With PBE0-D3(BJ), we obtain for gaseous TeH(NEt2) a dipole moment of 1.14 D, a HOMO energy, E<sub>HOMO</sub> of -6.19 eV, a calculated HOMO–LUMO gap of 5.37 eV, a ZPE of 381.5 kJ mol⁻¹, a standard molar entropy S°_m(298 K) of 392 J/(mol K) and a wavenumber of the strongest IR-active mode in the harmonic approximation of 2044 cm-1.

With ωB97X-D3(BJ), we obtain for gaseous Ir(acac)3 (acac: acetylacetonate) a dipole moment of 0.00 D.

With scalar-relativistic r²SCAN, we obtain for the Na + Mg system (two neutral atoms in free space) (lowest-energy state found, μ > 0 for Mg(δ+) polarity) an electric dipole moment μ(r = 0.1 Å) of 0.79 D, an electric dipole moment μ(r = 0.125 Å) of -0.28 D, an electric dipole moment μ(r = 0.15 Å) of -0.38 D, an electric dipole moment μ(r = 0.2 Å) of -0.34 D, an electric dipole moment μ(r = 0.25 Å) of -0.66 D and an electric dipole moment μ(r = 0.3 Å) of -0.89 D.

Calculations on the P + Rb system (two neutral atoms in free space) (lowest-energy state found, μ > 0 for Rb(δ+) polarity) with scalar-relativistic r²SCAN yield an electric dipole moment μ(r = 0.2 Å) of 1.41 D, an electric dipole moment μ(r = 0.25 Å) of -2.79 D, an electric dipole moment μ(r = 0.3 Å) of -0.74 D, an electric dipole moment μ(r = 0.35 Å) of 0.84 D, an electric dipole moment μ(r = 0.4 Å) of 1.06 D and an electric dipole moment μ(r = 0.45 Å) of 0.89 D.

Calculations on gaseous SbMe2I with PBE0-D3(BJ) yield a dipole moment of 2.79 D, a HOMO energy, E<sub>HOMO</sub> of -6.79 eV, a calculated HOMO–LUMO gap of 5.17 eV, a ZPE of 191.9 kJ mol⁻¹, a standard molar entropy S°_m(298 K) of 377 J/(mol K) and a wavenumber of the strongest IR-active mode in the harmonic approximation of 526 cm-1.

With ωB97M-V without VV10//ωB97X-D3(BJ), we obtain for gaseous CaH (name: calcium monohydride) a dipole moment of 2.69 D.

With ωB97M-V without VV10//ωB97X-D3(BJ), we obtain for gaseous Sc(NH2) (name: amidoscandium) a dipole moment of 0.03 D.

With scalar-relativistic r²SCAN, we obtain for the K + Mo system (two neutral atoms in free space) (lowest-energy state found, μ > 0 for Mo(δ+) polarity) an electric dipole moment μ(r = 0.6 Å) of 1.58 D, an electric dipole moment μ(r = 0.7 Å) of 2.08 D, an electric dipole moment μ(r = 0.8 Å) of 3.47 D, an electric dipole moment μ(r = 0.9 Å) of 2.05 D, an electric dipole moment μ(r = 1 Å) of 0.16 D and an electric dipole moment μ(r = 1.1 Å) of 0.53 D.

Calculations on gaseous GeMe2I2 (name: diiododimethylgermane) with ωB97M-V without VV10//ωB97X-D3(BJ) yield a dipole moment of 2.66 D.

Calculations on gaseous Hf(NCO)(OMe)3 with PBE0-D3(BJ) yield a dipole moment of 4.50 D, a HOMO energy, E<sub>HOMO</sub> of -7.95 eV, a calculated HOMO–LUMO gap of 7.50 eV, a ZPE of 361.0 kJ mol⁻¹, a standard molar entropy S°_m(298 K) of 532 J/(mol K) and a wavenumber of the strongest IR-active mode in the harmonic approximation of 2352 cm-1.

With rev-vdW-DF2, we obtain for gaseous Hf(C11H19O2)4 (C11H19O2 has SMILES CC(C)C(=O)C=C([O-])CC(C)(C)C) (from the crystal with space group C2/c, 2 formula units per primitive cell) a dipole moment of 0.30 D, a lowest harmonic frequency ω<sub>min</sub> of 6 cm-1 and an average hafnium–oxygen bond length of 2.175 angstrom.

Calculations on gaseous Ti(SiHCl2)Cl3 with ωB97X-D3(BJ) yield a dipole moment of 1.23 D.